First-principles data

dimerized Si(100) (2×1) with a single Cl chemisorbed on every dimer atom, one impact of a neutral 35 eV Ar atom, incident along the normal, aimed at a point 0.1 Å from the highest Si atom, on a line that passes 0.75 Å from Cl 1.9 Å above the top and 0.10 Å from Si at the top, slab at 0 K, depths below the host's highest atom, negative above it | r2SCAN molecular dynamics (remark: one trajectory, not a mean) | kinetic energy of the projectile at t = 1 fs 35.01 eV | kinetic energy of the projectile at t = 6 fs 34.94 eV | kinetic energy of the projectile at t = 11 fs 33.91 eV | kinetic energy of the projectile at t = 16.2 fs 27.85 eV | kinetic energy of the projectile at t = 21.1 fs 16.19 eV | kinetic energy of the projectile at t = 22.6 fs 13.40 eV